First-principles data

DFT-PBE run on face-centered cubic copper, Pd_Cu, 1 out of 27 (remark: doubtful) finished: substitution energy E_sub = -0.48 eV
DFT-PBEsol run on FeCoNi (space group I4mm) finished: DOS near EF (about ±0.4 eV) = 1.108 states/eV per atom, spin polarisation in the vicinity of the Fermi level = -52.34 %, arithmetic mean of the Voigt and Reuss shear moduli = 79.99 GPa, E_Hill = 212.9 GPa, c11 = 354.4 GPa, c12 = 116.2 GPa [experimental value: FeCoNi (Fm-3m): shear modulus = 60 GPa (polycrystal); FeCoNi (fcc, Fm-3m): Young's modulus = 162.3 GPa (tensile test)]